## Pd6SnAs (space group P4/mmm)
DFT-r2SCAN results
ε′(633 nm): -5.7
imaginary permittivity ε″ at 633 nm: 38

## β-calcium orthosilicate
DFT-HSE06 results
calculated minimum direct energy gap: 6.65 eV
calculated band gap with SOC: 6.65 eV

## SrPd2SnSb (space group P4/nmm)
DFT-r2SCAN results
Sb-site Vzz: 4.30 ×10²¹ V/m²
Sb-site field-gradient asymmetry parameter: 0.00
magnitude of the Sb quadrupole coupling constant: 56.4 MHz
highest zero-field quadrupole resonance frequency of the Sb nuclei: 16.9 MHz

## Li2NbI6 (space group R-3)
r²SCAN+rVV10 results
Nb-projected spin moment magnitude from a calculation with spin-orbit coupling: 0.81 Bohr magnetons
total spin mag. moment incl. SO coupling: 1.01 μB per formula unit

## Hf2Co6B (space group P4/mmm)
DFT-r2SCAN results
Hf-projected spin moment magnitude from a calculation with spin-orbit coupling: 0.19 Bohr magnetons
total spin mag. moment incl. SO coupling: 3.00 μB per formula unit

## Tl3In3VBr8 (space group R-3m)
r²SCAN+U+rVV10 results
formation energy relative to the convex hull: 78 meV per atom
volumetric mass density: 4.99 g/cm3
formation energy E_f calculated with spin–orbit coupling (SOC): -0.807 eV per atom

## ullmannite-type IrSbSe (space group P213)
DFT-r2SCAN results
Se 4p electron count per atom (filled states): 4.4
Se 4p-band center vs. VBM (occupied states): -3.78 eV

## C15H19AuClN3O (space group P-1)
r²SCAN+rVV10 results
calculated minimum direct energy gap: 4.02 eV
calculated band gap with SOC: 3.85 eV